Compound, Symmetry, System, Method, Remark, Result
a-InGaZnO4, -, "Ga atom (bonded to 6 O; to 5 O without the defect; 3.42 Å from the defect) at interstitial H (charge -1; as a hydroxyl; nearest metals Ga at 2.3 Å, In at 2.4 Å, Ga at 2.4 Å, Ga at 2.6 Å and In at 3.0 Å)", r2SCAN meta-GGA, "such values missed their lab check; a learned potential made the glass; metals trap two of the electrons, and in HSE06 such forms are almost never as stable as charge +1; includes a lasting rearrangement of the glass", ⁷¹Ga quadrupolar coupling constant C_Q -18.7 MHz; quadrupolar asymmetry 0.12
B at the Σ7 (21-30)[0001] symmetric tilt grain boundary in hcp Ru, -, one solute atom per 0.61 nm², DFT (PBEsol), only its sign in r2SCAN was checked against measurements; the host has moments that may be an artifact, "effect of solute on work of separation, per solute atom, Rice-Wang (positive = cohesion-enhancing, negative = embrittling), ground-state solute site on either fracture surface 0.09 eV"
gaseous Hf(NEtMe)4, -, name: tetrakis(ethylmethylamido)hafnium (TEMAH), binary-encounter-Bethe (BEB) theory on Hartree-Fock orbitals with an ωB97M-V threshold, not checked against measurements; Hartree-Fock's electronic state may differ from DFT's, maximum total electron-impact ionization cross section 45.9 Å²; electron ionization (EI) cross-section peak energy 76 eV
α-quartz silica, "P3_221, trigonal", "Pd_Si, net spin 0 μB at charge -2 and 1 μB at charge -3", HSE06 hybrid DFT, a lower electronic state was found; an unsure charge correction; one vibration describes it poorly; a lower state was found; such values missed their lab check, "Huang–Rhys factor in charge state -2, starting from the geometry of charge state -3 110; effective harmonic phonon energy of the q = -2 potential energy curve in the -2/-3 configuration coordinate diagram 22 meV; Huang–Rhys factor in charge state -3, starting from the geometry of charge state -2 61; effective harmonic phonon energy of the q = -3 potential energy curve in the -2/-3 configuration coordinate diagram 22 meV; PL FWHM (0 K, hole capture, initial charge -3) 0.55 eV"
gaseous GaCl3(NHMe2), -, name: trichloro(dimethylamine)gallium, ωB97M-V//ωB97X-D3(BJ), -, Ga 4s character of the excess-electron orbital in the relaxed anion 40 %; Cl 3p character of the excess-electron orbital in the relaxed anion 36 %; Ga 4p character of the excess-electron orbital in the relaxed anion 15 %; share of the attached electron's orbital in the relaxed anion not accounted for by the isolated atoms' occupied shells 5 %; RMS radius of the excess-electron orbital in the relaxed anion 2.2 angstrom
4H-SiC, P63mc, "As on Si's site next to interstitial C, 4H polytype, charge 0, spin 1/2, on the hexagonal site of Si, about Cs symmetry, nucleus: Si with 5 C at 1.91 to 2.10 Å, 1.98 Å from the atom with the most spin", HSE06 hybrid DFT, the isotropic part lacks core polarization, ²⁹Si principal hyperfine coupling constant (smallest in magnitude) 12.8 MHz; median-magnitude eigenvalue of A(²⁹Si) 13.2 MHz; largest-magnitude principal value of the ²⁹Si hyperfine tensor 14.5 MHz
anatase titanium dioxide, -, vanadium atom occupying a titanium lattice site, r2SCAN with HSE06 band edges, this method missed its lab check on levels, "zero-phonon line energy E_ZPL for capture of a hole by the defect with charge 0 2.50 eV; relaxation energy for hole capture in charge state 0 0.75 eV; average phonon energy for hole capture in charge state 0 89 meV; S (Huang–Rhys, lower bound) for h⁺ capture at q = 0 8.5; crossing-point barrier for nonradiative multiphonon hole capture by the center in charge state 0 1.02 eV; PL FWHM (300 K, hole capture, initial charge 0) 0.63 eV"
reaction CuCl* → Cu* + Cl* on Al-terminated θ-CuAl2(001) precovered with 15.7 Al per nm², -, 1.46 nm² cell, optB88-vdW//rev-vdW-DF2, the same calculation in rev-vdW-DF2 missed its lab check on clean surfaces' barriers; the surface itself rearranges; an adsorbed state may be short-lived; it may split as it lands, activation energy (Ea) relative to the adsorbed reactant state 0.07 eV
an O vacancy in amorphous In-Ga-Zn oxide (In:Ga:Zn = 1:4:1), -, "mean over sites, Fermi level at the conduction band minimum, against ½O2", HISS, "a learned potential made the glass; not checked against measurements; some of its traps are shallow in r2SCAN, and may ionise in a larger cell", ΔEf (charge 0) 4.12 eV
additional tungsten atom in the amorphous Pd80Si20 matrix, -, "relaxed from the largest voids, mean over sites", RPBE on r2SCAN geometries, the same calculation in r2SCAN missed its lab check; a learned potential made the glass; single hops understate the barrier to diffusion, smallest single-jump activation barrier 0.96 eV
zinc-blende InP, F-43m, "vacancy of P, charge 0, spin 1/2, about D2d symmetry, nucleus: In with 4 P at 2.56 to 2.57 Å, 4.33 Å from the atom with the most spin, mean of 8 alike", r2SCAN on HSE06 geometries, this charge is never the stable one; a mean over unlike nuclei or directions, site spin magnetisation (Voronoi-cell integration) 0.009 electrons
"substrate-free Hf0.5Zr0.5O2 film 6 cation layers thick, cut parallel to the (101) plane of the tetragonal P42/nmc crystal", -, "indexed on a 3.6 × 3.6 × 5.2 Å cell, Hf and Zr in alternate planes, bare, doped with 2 La for Hf and 1 O vacancy per 45 Å² cell, dopants in the outermost cation layer", PBEsol on r2SCAN+rVV10 geometries, the same calculation in r2SCAN+rVV10 missed its lab check; the doped film is only metastable; includes the doped film's leaving its phase with the dopants in the middle, segregation energy E_seg relative to the centre of the film (negative if favourable) -0.666 eV per La